First-principles data

Formula, Case, Theory, Remark, Reaction energy (electronic) [eV], Reaction free energy at 200 °C with each gas at 1 bar [eV], Reaction free energy at 300 °C with each gas at 1 bar [eV], Reaction free energy at 400 °C with each gas at 1 bar [eV]
reaction Mo(C6H6)(CO)3(g) + 3/2 (CH3)2NNH2(g) → Mo(s) + C6H6(g) + 3/2 HN(CH3)2(g) + 3/2 CO2(g) + 3/2 HCN(g), -, optB88-vdW//rev-vdW-DF2, "this method missed its lab check, putting depositions too far uphill", -0.41, -2.61, -3.04, -3.46
the reaction 3 Ir(Me-amd)(CO)2(g) + 5/3 Si3H8(g) → Ir3Si5(s) + 3 CH3CHNCH3(g) + 3 HCN(g) + 6 CO(g) + 49/6 H2(g), "Me-amd: N,N'-dimethylacetamidinate", rev-vdW-DF2, "this method missed its lab check, putting depositions too far uphill", 3.18, -7.31, -9.21, -11.10
reaction CoCp(CO)2(g) + 2 SiH4(g) → CoSi2(s) + CpH(g) + 2 CO(g) + 7/2 H2(g), -, optB88-vdW//rev-vdW-DF2, "this method missed its lab check, putting depositions too far uphill", 0.20, -1.96, -2.38, -2.80
reaction Sc(MeCp)3(g) + 3 [Al(CH3)2Cl]2(g) → Al3Sc(s) + 3 Al(CH3)Cl2(g) + 9/2 cyclo[C(CH2)CHCHCHCH](g) + 21/2 H2(g), -, rev-vdW-DF2, "this method missed its lab check, putting depositions too far uphill", 15.55, 5.23, 3.52, 1.80
reaction 2 Ru(chd)(CO)3(g) + 3 SiH3N(CH3)2(g) → Ru2Si3(s) + 2 C6H6(g) + 3 CH3NCH2(g) + 6 CO(g) + 8 H2(g), "chd: 1,3-cyclohexadiene", optB88-vdW//rev-vdW-DF2, "this method missed its lab check, putting depositions too far uphill", 6.26, -3.90, -5.71, -7.52
reaction RuCp2(g) + 2 HCHO(g) → Ru(s) + 5 C2H2(g) + 2 CO(g) + 2 H2(g), -, r2SCAN+rVV10//rev-vdW-DF2, "this method missed its lab check, putting depositions too far uphill", 12.11, 6.75, 5.79, 4.83
reaction TiCl₄(g) + 8 SiHCl₃(g) → TiSi₂(s) + 4 SiCl₄(g) + 2 SiCl₂(g) + 8 HCl(g), -, RPBE//rev-vdW-DF2, "this method missed its lab check, putting depositions too far uphill", 9.06, 5.91, 5.30, 4.69
"reaction of IrH(PF₃)₄(g) with AlH(CH₃)₂(g) to give IrAl(s), 4 PF₃(g) and 2 CH₄(g)", -, rev-vdW-DF2, "this method missed its lab check, putting depositions too far uphill", -1.64, -4.30, -4.83, -5.34
reaction Ni(iPr-amd)2(g) + 2/3 Si3H8(g) → NiSi2(s) + 2 CH3CH(CH3)NC(CH3)NC(CH3)CH3(g) + 11/3 H2(g), "iPr-amd: N,N'-diisopropylacetamidinate", RPBE//rev-vdW-DF2, "this method missed its lab check, putting depositions too far uphill", -1.00, -3.99, -4.52, -5.06
reaction 3 Rh(acac)(CO)2(g) + 4 SiH3CH3(g) → Rh3Si4(s) + 3 CH3CCH(g) + 3 CH2CO(g) + 9 CO(g) + 12 H2(g) + CH3(g), acac: acetylacetonate, rev-vdW-DF2, "this method missed its lab check, putting depositions too far uphill", 17.50, 1.28, -1.57, -4.43
reaction 31/4 RhSi(s) + Rh(Me-amd)(CO)2(g) → 7/4 Rh5Si3(s) + 1/2 Si3N4(s) + SiO2(s) + 15/4 C(s) + 9/4 CH4(g), "Me-amd: N,N'-dimethylacetamidinate", r2SCAN+rVV10//rev-vdW-DF2, "this method missed its lab check, putting depositions too far uphill", -10.65, -10.82, -10.84, -10.84
reaction Ti(N(CH3)2)3Cp(g) + 3 Al(C2H5)3(g) → Al3Ti(s) + 3 CH3NCH2(g) + 23/2 C2H4(g) + 7/2 H2(g), -, RPBE//rev-vdW-DF2, "this method missed its lab check, putting depositions too far uphill", 9.58, -1.09, -3.02, -4.92
reaction Ti(C6H6)2(g) + 1/2 [AlCl3]2(g) + 3/2 H2(g) → TiAl(s) + 2 C6H6(g) + 3 HCl(g), -, r2SCAN+rVV10//rev-vdW-DF2, "this method missed its lab check, putting depositions too far uphill", 3.15, 1.78, 1.50, 1.22
reaction IrF₆(g) + 3/2 SiH₄(g) → Ir(s) + 3/2 SiF₄(g) + 3 H₂(g), -, RPBE//rev-vdW-DF2, "this method missed its lab check, putting depositions too far uphill", -12.91, -13.98, -14.19, -14.40
reaction Rh(hfac)(CO)2(g) + 8/7 (CH3)3CNH2(g) → Rh(s) + 45/14 C2H2(g) + 8/7 HCN(g) + 4 CO(g) + 6 HF(g), hfac: hexafluoroacetylacetonate, r2SCAN+rVV10//rev-vdW-DF2, "this method missed its lab check, putting depositions too far uphill", 13.40, 3.37, 1.49, -0.39
reaction 1/3 [CuI]3(g) → Cu(s) + 1/2 I2(g), -, RPBE//rev-vdW-DF2, "this method missed its lab check, putting depositions too far uphill", 0.40, 0.38, 0.37, 0.37
reaction 15/16 Mo3Si(s) + SiH3Cl(g) → 9/16 Mo5Si3(s) + 1/4 SiCl4(g) + 3/2 H2(g), -, r2SCAN+rVV10//rev-vdW-DF2, not checked against measurements, -0.75, -1.09, -1.15, -1.21
reaction Al(N(CH3)2)3(g) + Rh(CH2CHCH2)(CO)2(g) → RhAl(s) + CH3CHCH2(g) + HN(CH3)2(g) + 2 CH3NCH2(g) + 2 CO(g), -, r2SCAN+rVV10//rev-vdW-DF2, "this method missed its lab check, putting depositions too far uphill", 1.76, -1.43, -2.04, -2.63
reaction MoO2Br2(g) + 3 SiH3CH3(g) → MoSi2(s) + SiBr2(g) + 2 CO(g) + 15/2 H2(g) + CH3(g), -, r2SCAN+rVV10//rev-vdW-DF2, "this method missed its lab check, putting depositions too far uphill", 6.39, 1.20, 0.30, -0.60
reaction Ru(tmm)(CO)3(g) + 3 [AlH(CH3)2]2(g) → RuAl6(s) + CH3C(CH2)CH3(g) + 3 CO(g) + 2 H2(g) + 12 CH3(g), tmm: trimethylenemethane, RPBE//rev-vdW-DF2, "this method missed its lab check, putting depositions too far uphill", 20.46, 10.06, 8.14, 6.25
reaction TaCp(CO)4(g) + 5/2 SiH2Cl2(g) → TaSi2(s) + 1/2 SiCl2(g) + 5/2 C2H2(g) + 4 CO(g) + 1/2 H2(g) + 4 HCl(g), -, RPBE//rev-vdW-DF2, "this method missed its lab check, putting depositions too far uphill", 10.38, 4.37, 3.23, 2.10
reaction Ru(tmm)(CO)3(g) + SiH3CH3(g) → RuSi(s) + 5/3 CH3CCH(g) + 3 CO(g) + 8/3 H2(g), tmm: trimethylenemethane, optB88-vdW//rev-vdW-DF2, "this method missed its lab check, putting depositions too far uphill", 4.51, 0.43, -0.31, -1.05
the reaction 5 MoO2Br2(g) + 18 SiHCl3(g) + 18 H2(g) → Mo5Si3(s) + 5 SiBr2(g) + 10 SiO(g) + 54 HCl(g), -, rev-vdW-DF2, "this method missed its lab check, putting depositions too far uphill", 55.02, 34.50, 30.39, 26.32
reaction 4 RhAl(s) + [Al(N(CH3)2)3]2(g) → 6 AlN(s) + 4 Rh(s) + 3 C(s) + 9 CH4(g), -, r2SCAN+rVV10//rev-vdW-DF2, "this method missed its lab check, putting depositions too far uphill", -10.77, -16.17, -17.12, -18.06